DFT results

Calculations on a C atom (in CF; bonded to F, and to O and Al of the surface) of reacted CF2 (split into CF (on Al and O) and F (on Al)) on clean amorphous Al2O3 (coverage 0.90 × 10¹⁴ cm⁻²) with PBEsol ΔSCF on r2SCAN+rVV10 geometries (remark: its lab check passed, but had no case like this; one small patch, and a learned potential made the glass; other products may be lower; less sure, as electrons probably drifted into a level that the hole pulls down) yield a C 1s binding energy (referenced to the vacuum level of the adsorbate-free surface, calibrated to one measured line) of 294.97 eV.
Calculations on a C atom (in C12H14O3Y; bonded to 3 C and Y; C-C 1.41 to 1.50 Å, C-Y 2.69 Å) of the adsorbed product of the step O-Y(MeCp)2* + O3 → O-Y(MeCp)(MeCpO3)* (earlier: Y(MeCp)3 binds at O-H and loses MeCp as MeCpH) on α-cristobalite SiO2(101) with 4.9 single silanols per nm² (coverage 0.61 per nm²) with PBEsol ΔSCF on r2SCAN+rVV10 geometries (remark: its lab check passed, but had no case like this; the product may have lower forms) yield a C 1s binding energy (referenced to the vacuum level of the adsorbate-free surface, calibrated to one measured line) of 289.64 eV.
Calculations on a C atom (in a molecule with no bond to the surface; bonded to N and 2 C) of intact adsorbed aniline on a-Si3N4 with 4.3 NH2/nm² and 4.3 NH/nm² (coverage 0.86 × 10¹⁴ cm⁻²) with HSE06 ΔSCF on r2SCAN+rVV10 geometries (remark: its lab check passed, but had no case like this; one small patch, and a learned potential made the glass; the surface is metastable, as it has a lower form) yield a C 1s binding energy (referenced to the vacuum level of the adsorbate-free surface, calibrated to one measured line) of 289.99 eV.
Calculations on a C atom (bonded to 3 H and Si; one of 6 alike) of intact adsorbed SiMe3(NHSiMe3) on amorphous HfO2 with 6.7 F per nm² (coverage 0.84 per nm²) with HSE06 ΔSCF on r2SCAN+rVV10 geometries (remark: its lab check passed, but had no case like this; one small patch, and a learned potential made the glass; the surface is metastable, as it has a lower form) yield a C 1s binding energy (referenced to the vacuum level of the adsorbate-free surface, calibrated to one measured line) of 289.87 eV.
Calculations on a C atom (in C2H5Zn; bonded to 2 H, C and Zn) of reacted ZnEt2 (split into C2H5Zn (on O) and C2H5 (on Zn)) on hydroxylated (0001) surface of wurtzite ZnO with 5.6 bridging OH groups per nm² (coverage 0.92 × 10¹⁴ cm⁻²) with PBEsol ΔSCF on r2SCAN+rVV10 geometries (remark: its lab check passed, but had no case like this; the slab has an unscreened polarization field; the slab's own field lowers the top's lines by roughly 0.2 eV against the substrate's; other products may be lower) yield a C 1s binding energy (referenced to the vacuum level of the adsorbate-free surface, calibrated to one measured line) of 287.14 eV.
With PBEsol ΔSCF on r2SCAN+rVV10 geometries, we obtain for a C atom (bonded to 3 H and N) of intact adsorbed HNEtMe on clean (111) surface of copper (coverage 1.14 × 10¹⁴ cm⁻²) (remark: its lab check passed, but had no case like this) an E_B(C 1s) (E_F = 0, calibrated to one experimental line) of 285.69 eV.
Calculations on a C atom (bonded to 3 H and C) of intact adsorbed EtI on hydroxylated monoclinic ZrO2(-111), with 4.5 bridging OH per nm² (coverage 0.75 per nm²) with HSE06 ΔSCF on r2SCAN+rVV10 geometries (remark: its lab check passed, but had no case like this) yield a C 1s binding energy (referenced to the vacuum level of the adsorbate-free surface, calibrated to one measured line) of 290.30 eV.